Calculated properties

wurtzite-type Al0.67Sc0.33N(0001) capacitor with Ti-terminated TiN(111) electrodes at zero bias, 8 cation planes thick, ordered alloy with zigzag chains of the rarer cation, at -2% biaxial strain, rock-salt TiN strained to fit the film, abrupt single-domain model, at the interface that the polarization points away from; r2SCAN+rVV10 (remark: not checked against measurements; the electrode is strained by up to 7.5%); interface distance d from the film's terminal cations to the electrode's first atomic layer 2.50 Å; buckling of the first electrode layer 0.07 Å; σ_Bader (electrode half next to the interface) 6.36 e/nm²; avg. Bader charge, outermost film N -2.18 e; largest outward offset of the film's N from its terminal cation layer 0.88 Å
SiO2-on-silicon system with (111) substrate orientation, Si atom (bonded to 1 H at 1.46 Å and 3 O at 1.60 to 1.63 Å; 4.8 Å into the amorphous SiO2 from the interface) in a stack; r2SCAN ΔSCF on HSE06 geometries (remark: atoms' shifts narrowly missed their lab check; one small model of the interface; the frozen core made Si's shifts 12% too large in test molecules; includes this model's interface dipole); EB − ⟨EB⟩ for Si 2p (average taken inside the Si layer) 3.28 eV
a single Cu adatom at a close-packed step, with Ag in every second site of its edge, of Cu(100); transition-state theory on PBEsol with r2SCAN+rVV10's prefactor (remark: the same calculation in r2SCAN+rVV10 missed its lab check on barriers; the adatom is metastable, as it's lower once it enters or rearranges the surface; the added element's arrangement is assumed; the prefactor is assumed, and may be tenfold off); exchange rate per path for step descent at 25 °C 8.5e+06 s⁻¹; exchange rate per path for step descent at 100 °C 1.1e+08 s⁻¹; exchange rate per path for step descent at 250 °C 2.3e+09 s⁻¹; exchange rate per path for step descent at 400 °C 1.2e+10 s⁻¹
amorphous indium gallium zinc oxide with an atomic ratio of In:Ga:Zn = 4:1:1, nearest metal to an H on metal at interstitial H (charge -1); r2SCAN ΔSCF (remark: not checked against measurements; a learned potential made the glass; without the cell's charged background, about 0.2 eV higher per unit of positive charge; some sites aren't minima in HSE06; some sites include a lasting rearrangement of the glass; most sites probably have a lower form); mean shift in In 3d core-electron binding energy (ΔCEBE) across 11 sites where the atom is indium, measured from that element's average in the defect-free film -0.10 eV; lower end of the range of In 3d binding-energy shifts ΔEb at 11 In sites (zero at the In mean of the film without defects) -0.42 eV; ΔBE(In 3d) relative to the In mean in the defect-free film (max of 11 In sites) 0.17 eV; relative In 3d binding energy (In mean in the defect-free film set to zero), mean across the 5 sites with 4 O + 1 H coordination -0.08 eV; relative In 3d binding energy (In mean in the defect-free film set to zero), mean across the 6 sites with 5 O + 1 H coordination -0.13 eV
H-stacked WS2-on-MoS2 bilayer in AbA BaB registry, sites lettered from the bottom, anions in capitals, strained to a common lattice, doped by two symmetric gates, carriers at 300 K, atoms held fixed; rev-vdW-DF2 with spin-orbit coupling (remark: not checked against measurements); fraction of holes in layer 1 from the bottom at p = 3×10¹³ cm⁻² 0.43; fraction of holes in layer 2 from the bottom at p = 3×10¹³ cm⁻² 0.57; fraction of holes in layer 1 from the bottom at p = 1×10¹³ cm⁻² 0.42; fraction of holes in layer 2 from the bottom at p = 1×10¹³ cm⁻² 0.58; fraction of holes in layer 1 from the bottom at p = 0.3×10¹³ cm⁻² 0.41; fraction of holes in layer 2 from the bottom at p = 0.3×10¹³ cm⁻² 0.59
polar o-HfO2 co-doped with cation-site V (6.25%) and anion-site N (3.12%), stress-free, one quasi-random Hf30V2O62N2 cell; r2SCAN+rVV10 (remark: not checked against measurements); Hill average of the bulk modulus, KH 192 GPa; Hill-averaged shear modulus 109 GPa
amorphous InGaZnO4, In atom (with a share of the trapped electrons; neighbours O at 2.17, 2.22 and 2.23 Å; nearest metal Zn at 2.58 Å; 1.42 Å from the defect) at an O vacancy holding one H (charge -1; as H on metal; the missing O was bonded to 1 In and 3 Zn; nearest metals In at 1.4 Å, Zn at 2.2 Å, Zn at 2.4 Å, Zn at 3.0 Å and In at 3.2 Å); HSE06 on r2SCAN geometries (remark: such values missed their lab check, which had only other elements; a learned potential made the glass; metals trap two of the electrons, and in HSE06 such forms are almost never as stable as charge +1; includes a lasting rearrangement of the glass); quadrupole coupling constant C_Q of ¹¹⁵In -297 MHz; ηQ 0.45
HF/H3O⁺ pathway for Si–O cleavage of the SiO_xN_y model cluster Si(NH2)(OH)2-OSiH3 in water, 3 further explicit waters, etchant at 1 mol/L, its parts already together, an alternative to the lowest path found, associative path; PBE0-D3(BJ)/SMD//B3LYP-D4 (remark: this method missed its lab check); Gibbs energy of activation at 25 °C taken as the largest increase from the reactants or any preceding minimum 57.1 kJ mol⁻¹
gaseous AlCpMe2, name: (cyclopentadienyl)dimethylaluminium; ωB97M-V//ωB97X-D3(BJ) (remark: not checked against measurements); vertical ionization potential 8.18 eV; adiabatic IP 7.99 eV
tetragonal CaPd2P2 (No. 139); r2SCAN + SOC + Boltzmann transport (remark: the same calculation in r2SCAN missed its lab check); electron-phonon resistivity at 295 K along [100] 31.7 μΩ-cm; electron-phonon resistivity at 295 K along [001] 11.8 μΩ-cm; directionally averaged electron-phonon resistivity at 295 K 20.3 μΩ-cm
WO2(CH3)Cl(a) → WO2Cl(a) + CH3(a) on the tungsten (110) surface; rev-vdW-DF2 (remark: this method missed its lab check; an earlier saddle may be higher; the saddle is mainly another motion than the bond's breaking); barrier height from the adsorbed reactant to the transition state 0.41 eV
(111)-oriented silicon in which every top surface atom carries one H atom, etch step (*Si)GeHF2 + HF(g) + H2O(g) → *SiH + GeHF3(g) + H2O(g) (HF breaking the last Ge-Si back bond, with H2O as the proton's relay), 1.15 nm² cell; r2SCAN+rVV10; ΔE_ZPE, adsorbed reactant to TS -0.11 eV; ZPE correction to ETS (referenced to the separated reactants) 0.06 eV; ΔZPE for co-adsorption of both molecules prior to reaction 0.17 eV; ΔE_ZPE (separated reactants → separated products) 0.01 eV